Simulation summary

compound & symmetry & system & functional & remark & result \\
\hline
Mg$_{2}$Zn$_{4}$Se$_{3}$Te$_{3}$ & P3m1, #156 & neutral vacant magnesium site (next to 3 Se and 1 Te), 36-atom cell & PBEsol & doubtful: the moment doesn't fit the electron count, so bands are partly filled on this k-mesh & total spin moment per cell 0.691 μB; largest local spin magnetic moment μ$_{spin}$ 0.085 μB \\
cesium manganese iodide & P6$_{3}$/mmc, #194 & strontium incorporated on the cesium sublattice, 1 in 6 & PW91 & doubtful & total spin moment per cell 0.142 μB; largest local spin magnetic moment μ$_{spin}$ 4.138 μB \\
zinc metavanadate & C2, #5 & neutral vacant zinc site, 36-atom cell & PBE & - & total spin moment per cell 2 μB; largest local spin magnetic moment μ$_{spin}$ 0.155 μB \\
CaRh$_{2}$O$_{4}$ & Fd$\bar{3}$m, #227 & fluorine incorporated on the oxygen sublattice, 12.5% F & PW91 & - & total spin moment per cell 1 μB; largest local spin magnetic moment μ$_{spin}$ 0.670 μB \\
GaAl3N4 & Cm & neutral N vacancy (site 6 of 8), 32-atom cell & r2SCAN & - & total spin moment per cell 0.996 μB; largest local spin magnetic moment μ$_{spin}$ 0.152 μB \\
YOCl & P4/nmm & S substituting for Cl, under -1.5% of biaxial strain in the (001) plane, 1 in 8 & revTPSS & - & total spin moment per cell 1 μB; largest local spin magnetic moment μ$_{spin}$ 0.432 μB \\
hexagonal gadolinium(III) oxide & - & nitrogen incorporated on the oxygen sublattice (4-fold site), 16.7% N & WC+SOC & doubtful & total spin moment per cell 26.81 μB; largest local spin magnetic moment μ$_{spin}$ 6.830 μB \\
In$_{3}$Ga$_{2}$AlP$_{6}$ & P3m1, #156 & neutral vacant phosphorus site (site 5 of 6), 36-atom cell & r2SCAN & doubtful: two programs disagree under PBEsol & total spin moment per cell 1 μB \\
ordered AlP$_{0.75}$As$_{0.25}$ & Amm2, #38 & mercury incorporated on the aluminum sublattice (next to 1 As and 3 P), 1 in 16 & LDA & doubtful & total spin moment per cell 0.003 μB; largest local spin magnetic moment μ$_{spin}$ 0.000 μB \\
zinc antimonite & P4$_{2}$/mbc, #135 & neutral interstitial lithium atom, 28-atom cell & PBE & doubtful & total spin moment per cell 0.163 μB; largest local spin magnetic moment μ$_{spin}$ 0.005 μB \\
alpha-quartz germanium oxide & - & neutral vacant germanium site, 27-atom cell & revPBE & - & total spin moment per cell 4 μB; largest local spin magnetic moment μ$_{spin}$ 1.001 μB \\
SnGe7 & P3m1 & neutral Ge vacancy (site 3 of 7), 32-atom cell & PBE & - & total spin moment per cell 0.001 μB; largest local spin magnetic moment μ$_{spin}$ 0.000 μB \\
KCuNb$_{2}$O$_{6}$ & R32, #155 & neutral vacant potassium site, 40-atom cell & PBE & doubtful: the moment doesn't fit the electron count, so bands are partly filled on this k-mesh & total spin moment per cell 0.517 μB; largest local spin magnetic moment μ$_{spin}$ 0.182 μB \\
rhombohedral CrCl3 & R-3 & Co substituting for Cr, 1 in 8 & r2SCAN+rVV10 & - & total spin moment per cell 1 μB; largest local spin magnetic moment μ$_{spin}$ 2.855 μB \\
Sc$_{4}$Al$_{3}$N$_{7}$ & R$\bar{3}$m, #166 & zinc incorporated on the aluminum sublattice (site 2 of 2), 16.7% Zn & PBEsol & doubtful: the moment doesn't fit the electron count, so bands are partly filled on this k-mesh & total spin moment per cell 0.883 μB; largest local spin magnetic moment μ$_{spin}$ 0.277 μB \\
InGa2Al2As5 & R3m & Ge substituting for As (next to 4 Al), 20% Ge & MS2 & doubtful & total spin moment per cell 0.242 μB; largest local spin magnetic moment μ$_{spin}$ 0.074 μB \\
NBT & R3, #146 & niobium incorporated on the titanium sublattice (6-fold site), 12.5% Nb & PBEsol & doubtful & total spin moment per cell 0.257 μB; largest local spin magnetic moment μ$_{spin}$ 0.047 μB \\
Cu2ScGaO4 & P-3m1 & neutral Ga interstitial, 32-atom cell & r2SCAN0 & doubtful & total spin moment per cell 0.500 μB; largest local spin magnetic moment μ$_{spin}$ 0.098 μB \\
GaAlO$_{3}$ & Cm, #8 & nitrogen incorporated on the oxygen sublattice (next to 3 Ga), 16.7% N & mBJ & - & total spin moment per cell 1 μB; largest local spin magnetic moment μ$_{spin}$ 0.600 μB \\
ordered AlSb$_{0.25}$As$_{0.75}$ & P$\bar{4}$3m, #215 & selenium incorporated on the antimony sublattice, 1 in 4 & r2SCAN & doubtful & total spin moment per cell 0.091 μB; largest local spin magnetic moment μ$_{spin}$ 0.001 μB \\
Mg$_{4}$TiN$_{4}$ & P$\bar{4}$3m, #215 & carbon incorporated on the nitrogen sublattice, 6.25% C & PBE & - & total spin moment per cell 0.999 μB; largest local spin magnetic moment μ$_{spin}$ 0.304 μB \\
Al6C3N2 & R-3m & Cl substituting for N, 1 in 6 & PBE & doubtful: the moment doesn't fit the electron count, so bands are partly filled on this k-mesh & total spin moment per cell 1.079 μB; largest local spin magnetic moment μ$_{spin}$ 0.020 μB \\
K4BePAs & R3m & neutral As vacancy, 28-atom cell & LDA & doubtful & total spin moment per cell 0.001 μB; largest local spin magnetic moment μ$_{spin}$ 0.000 μB \\
cesium calcium chloride & Cmmm, #65 & yttrium incorporated on the calcium sublattice, under -1.5% of biaxial strain in the (110) plane (on the ordered crystal's own axes), 25% Y & r2SCAN & - & total spin moment per cell 1 μB; largest local spin magnetic moment μ$_{spin}$ 0.366 μB \\